First-principles data

tetragonal V4Am3SrO16 (space group P-4m2); r2SCAN; electrons per atom (filled shells, Am 6d) 1.2; band centre from the Fermi level (filled shells, Am 6d) -4.24 eV; electrons per atom (filled shells, Am 5f) 6.0; band centre from the Fermi level (filled shells, Am 5f) -1.12 eV; electrons per atom (filled shells, V 3d) 2.9; band centre from the Fermi level (filled shells, V 3d) -4.46 eV
monoclinic SrLaB2O6 (space group C2/c); r2SCAN; largest spin moment within a sphere 0.15 μB; best other order less best altermagnet -6.7 meV per magnetic atom
orthorhombic Sc6Ba5O14 (space group Cmc21); r2SCAN with spin–orbit coupling; valence spin splitting 15 meV; conduction spin splitting 0.00 meV
trigonal rubidium aluminium tungstate (space group P-3m1); HSE06; theoretical band gap 6.31 eV
trigonal In4Cs2O7 (space group P-31m); HSE06; theoretical least direct gap 3.12 eV; theoretical band gap with spin-orbit coupling 3.02 eV
TaW2 (space group Fmmm); r2SCAN; mean Bader basin volume (Ta) 15.3 Å³; mean Bader basin volume (W) 17.1 Å³
Mn2Ti3W(PO4)6 (space group R3); r2SCAN+U; electron mass (along c) 38 m_e
TiZn2In (space group P4/mmm); r2SCAN; interband ε2 (3 eV) 8.7; interband ε2 (5 eV) 15